{"formula": "α-cristobalite SiO2(101) with 4.9 single silanols per nm²", "case": "band of the O-H stretch of OH bonded to Si (one mode per cell) at the reacting site after the step O-HfCl3* + H → O-HfCl2* + HCl (earlier: HfCl4 binds at O-H and loses Cl as HCl), 1.6 nm² cell", "xc": "r2SCAN+rVV10", "remark": "not checked against measurements; the product may have lower forms", "infrared intensity (per cell, field normal to the surface) [km/mol]": 44}